Calculated properties

Within PBEsol on rescaled r2SCAN geometries, an extra O atom in amorphous W4N (in one cell, at the highest saddle of the easiest endless path, with nearby atoms W 1.93, W 1.95, W 2.16, W 2.19 Å away, without zero-point energy) (remark: not checked against measurements; a site's energy may be too low, if the glass itself settled; a most stable site has a host atom moved to another place, and a lower one may have been missed; for H in metallic glasses such barriers are mostly above the measured ones; a learned potential made the glass) is found to have an activation energy of diffusion of 2.03 eV.
Within r2SCAN meta-GGA, an extra O atom in amorphous Ti47N33O20 (in one cell, at the highest saddle of the easiest endless path, with nearby atoms Ti 2.02, Ti 2.02, Ti 2.28 Å away, without zero-point energy) (remark: not checked against measurements; the glass itself settled at a site, which makes this unsure; a cell of the glass isn't fully settled; the settled glass's own saddles weren't calculated, which makes the barrier unsure; a most stable site has a host atom moved to another place, and a lower one may have been missed; one hop may have a higher saddle; exchange with the host's own atoms wasn't searched, and may be easier; for H in metallic glasses such barriers are mostly above the measured ones; a learned potential made the glass) is found to have an activation energy of diffusion of 2.21 eV.
an excess bromine atom in a-WSi2 (not ZPE-corrected, mean across cells) was studied in RPBE on rescaled r2SCAN geometries (remark: not checked against measurements; a site's energy may be too low, if the glass itself settled; a most stable site has a host atom moved to another place, and a lower one may have been missed; leaves out a cell with no converged saddle; for H in metallic glasses such barriers are mostly above the measured ones; a learned potential made the glass), where its activation energy of diffusion equals 3.64 eV.
Within PBEsol on rescaled r2SCAN geometries, an excess nitrogen atom in a-Ti35Si22N43 (not ZPE-corrected, mean across cells) (remark: not checked against measurements; a most stable site has a host atom moved to another place, and a lower one may have been missed; exchange with the host's own atoms wasn't searched, and may be easier; for H in metallic glasses such barriers are mostly above the measured ones; a learned potential made the glass) is found to have an activation energy of diffusion of 2.26 eV.
an excess argon atom in a-Ta2N (in one cell, at the highest saddle of the easiest endless path, with nearby atoms Ta 2.42, Ta 2.44, Ta 2.51, N 2.58, N 2.59, N 2.61, Ta 2.72, Ta 3.01, Ta 3.01 Å away, without zero-point energy) was studied in r2SCAN meta-GGA (remark: not checked against measurements; a most stable site has a host atom moved to another place, and a lower one may have been missed; for H in metallic glasses such barriers are mostly above the measured ones; a learned potential made the glass), where its activation energy of diffusion equals 5.08 eV.
Within RPBE on rescaled r2SCAN geometries, an excess oxygen atom in a-Ti42Si8N50 (in one cell, at the highest saddle of the easiest endless path, with nearby atoms Ti 2.01, Si 2.02, Ti 2.03 Å away, without zero-point energy) (remark: not checked against measurements; a most stable site has a host atom moved to another place, and a lower one may have been missed; for H in metallic glasses such barriers are mostly above the measured ones; a learned potential made the glass) is found to have an activation energy of diffusion of 2.39 eV.
an excess boron atom in a-WN (not ZPE-corrected, mean across cells) was studied in RPBE on rescaled r2SCAN geometries (remark: not checked against measurements; a most stable site has a host atom moved to another place, and a lower one may have been missed; one hop may have a higher saddle; an unconverged hop may be higher; for H in metallic glasses such barriers are mostly above the measured ones; a learned potential made the glass), where its activation energy of diffusion equals 2.99 eV.
Within PBEsol on rescaled r2SCAN geometries, an extra Cl atom in amorphous W64B20N16 (in one cell, at the highest saddle of the easiest endless path, with nearby atoms W 2.22, W 2.27, W 2.28, W 2.42, W 2.62 Å away, without zero-point energy) (remark: not checked against measurements; a most stable site has a host atom moved to another place, and a lower one may have been missed; for H in metallic glasses such barriers are mostly above the measured ones; a learned potential made the glass) is found to have an activation energy of diffusion of 3.75 eV.
Within r2SCAN meta-GGA, an excess fluorine atom in a-Ru80P20 (one cell, highest-energy saddle of the lowest-barrier percolating path, nearby atoms: Ru 2.00 Å, Ru 2.12 Å, P 2.16 Å, ZPE omitted) (remark: not checked against measurements; a most stable site has a host atom moved to another place, and a lower one may have been missed; for H in metallic glasses such barriers are mostly above the measured ones; a learned potential made the glass) is found to have an activation energy of diffusion of 2.03 eV.
Within r2SCAN meta-GGA, an excess carbon atom in a-WN (in one cell, at the highest saddle of the easiest endless path, with nearby atoms W 1.92, N 1.94, W 1.98, W 2.14 Å away, without zero-point energy) (remark: not checked against measurements; a cell of the glass isn't fully settled; the settled glass's own saddles weren't calculated, which makes the barrier unsure; a most stable site has a host atom moved to another place, and a lower one may have been missed; for H in metallic glasses such barriers are mostly above the measured ones; a learned potential made the glass) is found to have an activation energy of diffusion of 3.51 eV.